Calculated properties

With HSE06 hybrid DFT, we obtain for Nb2Pt (C2/m) a computed electronic band gap of 0.00 eV. In experiments on Nb2Pt (P42/mnm), the band gap is 0 eV (a metal, no gap).

Calculations on the (110) face of K₂GeF₆ (No. 225) (11.6 Å film) with HISS yield a computed electronic band gap of 9.72 eV.

With HISS, we obtain for SrAu₃Sn₂ (No. 12) a computed electronic band gap of 0.00 eV.

Calculations on the (110) surface of BaPdZnSb2 (P4/nmm) (9.5 Å film) with HSE03+SOC yield a computed electronic band gap of 0.00 eV.